α-cristobalite SiO2(101) with 4.9 single silanols per nm², C atom (in C3H7O2V; bonded to H, O and 2 C) of the adsorbed product of the step O-VO(OiPr)2* + H → O-VO(OiPr)* + iPrOH (earlier: VO(OiPr)3 binds at O-H and loses OiPr as iPrOH), coverage 0.61 per nm²
functional: r2SCAN+rVV10
remark: the product may have lower forms
C-H bond distance: 1.10 Å
C-O bond distance: 1.43 Å
bond distance R(C–C): 1.52 Å
vertical position with respect to the top non-H surface atom prior to adsorption: 2.0 Å